Simulation summary

| formula | case | functional | remark | interatomic distance across the newly formed Ru–Si bond in the relaxed product [Å] |
|---|---|---|---|---|
| Si-H-terminated α-cristobalite SiO2(101) (4.9 groups/nm²) | reaction Si-H* + RuCp2 → Si-Ru(C5H5)* + CpH (RuCp2 = bis(cyclopentadienyl)ruthenium), simulation cell cross-section 1.63 nm² | r²SCAN+rVV10 | - | 2.32 |
| Si(110) at 1 ML H coverage (one H on every top-layer Si) | reaction Si-H* + RuCp2 → Si-Ru(C5H5)* + CpH (RuCp2 = bis(cyclopentadienyl)ruthenium), simulation cell cross-section 1.25 nm² | r²SCAN+rVV10 | other bonds change too | 2.47 |